Computed values

Compound, Symmetry, System, Method, Remark, Result
Ni3Sb, I4/mmm, "V_Sb[0] center, 32-atom cell", HISS, -, density of states N(E) averaged over approximately EF ± 0.4 eV 0.531 states/eV per atom
La2MnRh4Ge3, P-4m2, -, DFT (r2SCAN), not the ground state, density of states N(E) averaged over approximately EF ± 0.4 eV 0.550 states/eV per atom; spin polarization near the Fermi level -4.50 %; largest on-site spin moment 3.989 Bohr magnetons
Pd2Au12AlIn, Cmmm, -, hybrid DFT (HSE06), -, "density of states N(E) averaged over approximately EF ± 0.4 eV 0.265 states/eV per atom; energy of mixing ΔE_mix (reference states: PdAu6In and PdAu6Al, both in space group I4/mmm) 5.905 meV per atom"
TiTaNi2Al4, Pmm2, -, DFT (LDA), -, density of states N(E) averaged over approximately EF ± 0.4 eV 0.696 states/eV per atom
Ti10AuSb5, C2, "V_Sb[0] center (next to 2 Au and 8 Ti), 32-atom cell", hybrid DFT (HSE06), -, density of states N(E) averaged over approximately EF ± 0.4 eV 0.632 states/eV per atom
CoPdZn6, P4/mmm, "Pt_Pd center, 1 in 4", DFT (r2SCAN), -, density of states N(E) averaged over approximately EF ± 0.4 eV 0.337 states/eV per atom; spin polarization near the Fermi level -19.64 %; net spin magnetic moment per cell 5.829 Bohr magnetons; largest on-site spin moment 1.526 Bohr magnetons
TiPdGe, P-62m, "Sb substituting for Pd, 16.7% Sb", vdW-DF-cx, -, density of states N(E) averaged over approximately EF ± 0.4 eV 0.726 states/eV per atom
BaAgSn, P4/nmm, -, DFT-PBEsol, -, density of states N(E) averaged over approximately EF ± 0.4 eV 0.646 states/eV per atom
CrB-type scandium monosilicide, -, -, DFT (r2SCAN), -, density of states N(E) averaged over approximately EF ± 0.4 eV 0.487 states/eV per atom
Ti2TaW3N6, Pmm2, "V_N[0] center (next to 2 Ti and 4 W), 24-atom cell", SCAN+rVV10, -, density of states N(E) averaged over approximately EF ± 0.4 eV 0.241 states/eV per atom
Y2NiGe3, P6/mmm, -, DFT (LDA), -, density of states N(E) averaged over approximately EF ± 0.4 eV 0.385 states/eV per atom
TiRh3In2, P4/mmm, -, DFT (r2SCAN), -, density of states N(E) averaged over approximately EF ± 0.4 eV 0.509 states/eV per atom; Hill-averaged shear modulus GH 64.40 GPa; Young's modulus E in the Hill approximation 172.3 GPa; c11 270.3 GPa; c12 114.0 GPa; c13 154.9 GPa
FeAl, Pm-3m, "Ti substituting for Al, 1 in 16", DFT-PBEsol, -, density of states N(E) averaged over approximately EF ± 0.4 eV 1.129 states/eV per atom; spin polarization near the Fermi level -54.98 %; net spin magnetic moment per cell 10.09 Bohr magnetons; largest on-site spin moment 0.852 Bohr magnetons
Ru2RhAl3, P4/mmm, -, WC, -, density of states N(E) averaged over approximately EF ± 0.4 eV 0.576 states/eV per atom
Y4CuSeS2, P2/m, -, r²SCAN+SOC, -, density of states N(E) averaged over approximately EF ± 0.4 eV 0.502 states/eV per atom
cubic perovskite BaMoO3, Pm-3m, "Ce substituting for Ba, 25% Ce", DFT (r2SCAN), -, density of states N(E) averaged over approximately EF ± 0.4 eV 0.654 states/eV per atom; spin polarization near the Fermi level -14.95 %; largest on-site spin moment 1.058 Bohr magnetons
Ca3Au2AgIn3, P31m, "V_Au[0] center, 27-atom cell", hybrid DFT (HSE06), -, density of states N(E) averaged over approximately EF ± 0.4 eV 0.437 states/eV per atom
C54 titanium disilicide, -, "substitutional K impurity at the Ti site, 6.25% K doping", v2-sregTM, -, density of states N(E) averaged over approximately EF ± 0.4 eV 0.386 states/eV per atom
Y2Pt (001) surface, Pnma, 8.7 Å film, r²SCAN+D3(BJ)-ATM, -, density of states N(E) averaged over approximately EF ± 0.4 eV 0.929 states/eV per atom
TiMoSe4, -, "As_Se center (next to 1 Mo and 2 Ti) in a sheet, 4.17% As", DFT-PBEsol, -, density of states N(E) averaged over approximately EF ± 0.4 eV 0.600 states/eV per atom
Ir2GeB2, I4/mmm, -, DFT-PBEsol, -, density of states N(E) averaged over approximately EF ± 0.4 eV 0.369 states/eV per atom
Mg3IrCu2, P-3m1, "neutral Ir vacancy, 48-atom cell", rev-vdW-DF2, -, density of states N(E) averaged over approximately EF ± 0.4 eV 0.329 states/eV per atom
TiTa2NbC4, P4/mmm, -, vdW-DF-cx, -, density of states N(E) averaged over approximately EF ± 0.4 eV 0.323 states/eV per atom
In3Bi3Se8, R-3m, -, hybrid DFT (HSE06), -, density of states N(E) averaged over approximately EF ± 0.4 eV 0.216 states/eV per atom